Computed values

- bare Ir(111) following oxygen adsorption, 7.9 × 10¹⁴ cm⁻² O added, 0.76 nm² cell: r²SCAN+rVV10 total number of ruptured back bonds in the cell 0